- bare Cu(111) surface, reaction CH3O3S* → CH3O2S* + O* at a full inhibitor layer of methanesulfonic acid (bound by MeSO3H → CH3SO3* + ½ H2; 5.4 per nm²), surface cell area 1.48 nm²: optB88-vdW//r2SCAN+rVV10 (remark: r2SCAN+rVV10 missed its lab check on layers' densities and losses; other bonds change too) largest barrier from a minimum on the path itself 1.56 eV